- α-cristobalite SiO2(101) with 4.9 single silanols per nm², band of the bend of OH bonded to Si (mixed with the Si-O stretch of OH bonded to Si; motion of the slab's own bonds; the 2nd highest in wavenumber of 3 such; one mode per cell) at the reacting site before the step Hf-O-H* + ZrCl4 → Hf-O-ZrCl3* + HCl (earlier: HfCl4 binds at O-H and loses Cl as HCl, then H2O replaces the grafted group's Cl with OH, releasing HCl (three times)), 1.6 nm² cell: r2SCAN+rVV10 (remark: such values missed their lab check in r2SCAN+rVV10) harmonic frequency 987 cm^-1
- β-phase Si3N4 (0001) surface with areal densities of 6.0 NH2/nm² and 6.0 NH/nm², band of the C-H stretch of CH2 bonded to two C (the higher in wavenumber of 2 such; one mode per cell) at the reacting site after the step Ru(chd)(CO)3 → Ru(chd)(CO)2* + CO (chd = 1,3-cyclohexadiene), 1.5 nm² cell: rev-vdW-DF2 (remark: such values missed their lab check in r2SCAN+rVV10; the product may have lower forms) harmonic frequency 2971 cm^-1